DFT results

## F-terminated amorphous HfO2 (6.7 F nm⁻²), surface Hf atom (bonded to 7 O, and to F of the adsorbate; 3.8 Å below the adsorbate-free surface's top heavy atom) beside intact adsorbed F2, adsorbate coverage of 0.84 per nm²
r2SCAN ΔSCF on r2SCAN+rVV10 geometries results
remark: its lab check passed, but had no case like this; one small patch, and a learned potential made the glass; the surface is metastable, as it has a lower form; partly dissociated, with a bond stretched by over 18%; its calibration, in a metal, may not carry over; at best metastable, as a reacted form is lower; less sure for a transition metal in a compound
BE(Hf 4f7/2) relative to E_vac of the surface prior to adsorption (single-line experimental calibration): 22.48 eV